First-principles data

Task: estimate the r2SCAN+rVV10 result for C13H11NO3S [P-1].
Answer: m*_DOS (electrons) 5.8 m₀, effective conduction band density of states (300 K) 3.5e+20 cm^-3, energy difference between the first and second conduction bands 0.00 eV, effective mass (holes) 5.1 m₀, mdh* 3.6 m₀ and effective DOS Nv (T = 300 K) 1.7e+20 cm^-3

Q: What does r2SCAN give for RhNi₂Ba [R3m, rhombohedral]?
A: The Bader partial charge averaged over Ba sites is 1.21 e, the Bader partial charge averaged over Ni sites is -0.24 e and the Bader partial charge averaged over Rh sites is -0.73 e.

Q: What does r2SCAN+U give for TiF3 [Cmmm]?
A: The stiffness coefficient c11 is 164 GPa, the stiffness coefficient c12 is 127 GPa, the stiffness coefficient c13 is 19.4 GPa, the stiffness coefficient c22 is 188 GPa, the stiffness coefficient c23 is 20.0 GPa and the stiffness coefficient c33 is 274 GPa.

Task: estimate the r2SCAN result for AlGa₂La₈ [Immm, orthorhombic].
Answer: smallest lanthanum–lanthanum separation d_min 2.96 Å, closest La–Ga contact distance 3.27 Å and closest La–Al contact distance 3.34 Å

Q: What does r2SCAN give for FeSn3Se [Pm-3m]?
A: The calculated direct band gap with SOC is 0.93 eV.

Task: estimate the r2SCAN+rVV10 result for Fr2Pt3Te4 [Fmmm].
Answer: me* 0.71 m₀

Q: What does r2SCAN give for PtSr₃NaO₆ [R-3c, rhombohedral]?
A: The local magnetic moment on Pt is 0.32 μ_B and the local magnetic moment on O is 0.09 μ_B.

Task: estimate the r2SCAN shifted to the HSE06 gap result for HfSc₃Ag₃Se₈ [R-3m, rhombohedral].
Answer: calculated blueshift of the absorption onset from the bandgap 0.65 eV, E_onset (direct absorption, α = 10/μm) 2.62 eV, α_direct at λ = 589 nm 0.26 per μm and ideal PCE at 0.5 μm absorber thickness (direct transitions only) 13.1 %

Q: What does r2SCAN give for Au₅Pd₅Mn₂ [C2/m, monoclinic]?
A: The calculated band gap in the presence of spin-orbit coupling is 0.00 eV.

Task: estimate the r2SCAN+rVV10 shifted to the HSE06 gap result for CuLa₂NaS₄ [Cmcm, orthorhombic].
Answer: refractive index in the long-wavelength limit 2.38, optical dielectric constant 5.64, n(589 nm) 2.55, long-wavelength birefringence 0.124, birefringence Δn at 589 nm 0.151 and E_onset (direct absorption, α = 1/μm) 2.30 eV

Task: estimate the r2SCAN result for PuCaBaO₆ [P-31c, trigonal].
Answer: E_f -2.6 eV/atom

Task: estimate the r2SCAN+rVV10 result for C₄H₁₂Cu₂F₄N₂O₄ [C2/c, monoclinic].
Answer: band-gap shift per unit pressure -47.3 meV/GPa, calculated band gap volume deformation potential 0.78 eV, calculated hydrostatic deformation potential of the lowest direct gap (dE/d ln V) 0.85 eV, logarithmic derivative of the magnetic moment with respect to volume -0.03 and bulk modulus 16.4 GPa